First-principles data

1. magnesium molybdate [Cmcm, #63], neutral point defect O_i, 36-atom simulation cell, with respect to the elemental phases: rSCAN (remark: doubtful: it includes the strain energy of another functional's geometry) E_form 1.32 eV
2. Ca2 Pt4 Sn1 Zn3 [P-4m2, #115], neutral point defect V_Zn (8-fold site), 30-atom simulation cell, with respect to the elemental phases: r2SCAN+SOC (remark: doubtful: it includes the strain energy of another functional's geometry) E_form 1.24 eV
3. Ge1 O8 Si2 Sn1 [P2, #3], neutral point defect V_Si (site 1 of 2), 24-atom simulation cell, with respect to the elemental phases: hybrid DFT (HSE06) E_form 14.98 eV
4. F6 K1 Mn1 Rb2 [I4/m, #87], neutral point defect V_Rb, 30-atom simulation cell, with respect to the elemental phases: r2SCAN+rVV10 (remark: doubtful: it includes the strain energy of another functional's geometry) E_form 4.08 eV
5. As4 Ca3 Pd2 [C2/m, #12], neutral point defect V_As (next to 2 As and 1 Pd), 36-atom simulation cell, with respect to the elemental phases: PET-OMAD-S (machine-learned potential) E_form 0.93 eV
6. Mo2 S1 Se3 [P3m1, #156], neutral point defect V_S, 24-atom simulation cell, with respect to the elemental phases: rev-vdW-DF2 E_form 3.52 eV
7. Ni3 Pt1 [Cmmm, #65], neutral point defect Ni_Pt, nickel-rich, 32 atoms/cell: DFT (PBEsol) E_form 0.11 eV
8. As1 Ga2 In2 P3 [Fmm2, #42], neutral point defect O_i, 32-atom simulation cell, with respect to the elemental phases: MACE-MPA-0+D3(BJ) (machine-learned potential) E_form -1.69 eV
9. Co3 Ge3 Ru1 Si1 [R3, #146], neutral point defect V_Ge, 32-atom simulation cell, with respect to the elemental phases: DFT (r2SCAN) E_form 1.07 eV
10. Ag2 Rb2 Se2 Te2 Zr1 [C2, #5], neutral point defect V_Rb, 36-atom simulation cell, with respect to the elemental phases: rVV10 (remark: doubtful: it includes the strain energy of another functional's geometry) E_form 2.91 eV
11. B4 Fe1 Nb1 [P6/mmm, #191], neutral point defect V_Nb, 24-atom simulation cell, with respect to the elemental phases: r2SCAN+rVV10 E_form 3.51 eV
12. Ca1 Mg6 Y1 [P4/mmm, #123], neutral point defect Y_Mg (site 2 of 2), 32-atom simulation cell, with respect to the elemental phases: DFT (r2SCAN) E_form 0.24 eV
13. hafnium germanate [C2/c, #15], neutral point defect Ge_Hf, 24-atom simulation cell, with respect to the elemental phases: DFT (r2SCAN) (remark: doubtful) E_form 8.81 eV
14. Al3 As7 Ga4 [R3, #146], neutral point defect Al_Ga (site 2 of 2), 42-atom simulation cell, with respect to the elemental phases: DFT (r2SCAN) E_form -0.35 eV
15. Cd5 Se2 Te6 Zn3 [R3m, #160], neutral point defect V_Cd (site 4 of 5), 48-atom simulation cell, with respect to the elemental phases: SCAN+rVV10 (remark: doubtful: it includes the strain energy of another functional's geometry) E_form 2.52 eV
16. Ag1 As1 Se4 Tl2 [P1, #1], neutral point defect As_Se (site 3 of 4), 32-atom simulation cell, with respect to the elemental phases: DFT (PBEsol) E_form 0.96 eV
17. C4 Hg1 N4 S4 Zn1 [P1, #1], neutral point defect C_N, 28-atom simulation cell, with respect to the elemental phases: hybrid DFT (HSE06) (remark: doubtful: it includes the strain energy of another functional's geometry) E_form 3.40 eV
18. MoZn3 [Pm-3m], neutral C interstitial, 32-atom cell, Zn-rich: DFT (LDA) (remark: doubtful: it includes the strain energy of another functional's geometry) E_form 1.47 eV
19. Br4 Cu1 Ga1 [I-4, #82], neutral point defect Ga_Cu, 30-atom simulation cell, with respect to the elemental phases: hybrid DFT (HSE06) E_form 0.30 eV
20. Al1 C2 N2 Nb3 [P3m1, #156], neutral point defect V_N (next to 1 Al and 3 Nb), 32-atom simulation cell, with respect to the elemental phases: DFT (PBEsol) E_form 2.47 eV
21. C2 Mg1 O6 Sn1 [R-3, #148], neutral point defect V_Sn, 40-atom simulation cell, with respect to the elemental phases: MACE-MPA-0 (machine-learned potential) E_form 2.07 eV
22. As1 B4 P3 [P3m1, #156], neutral point defect V_B (site 3 of 4), 32-atom simulation cell, with respect to the elemental phases: DFT (LDA) (remark: doubtful: it includes the strain energy of another functional's geometry) E_form 2.23 eV
23. Ge1 Se2 Sn1 [Cm, #8], neutral point defect V_Se (site 3 of 8), 48-atom simulation cell, with respect to the elemental phases: PET-MAD-S 1.6 (machine-learned potential) (remark: doubtful: the cells may differ in a second way, such as a distortion that only some of them made, so their differences needn't come from the stated change) E_form 2.20 eV
24. Zr2CoPt3Si4 [P-4m2], neutral Si vacancy (site 2 of 3), 40-atom cell, from the pure elements: MACE-MPA-0 (machine-learned potential) E_form 0.87 eV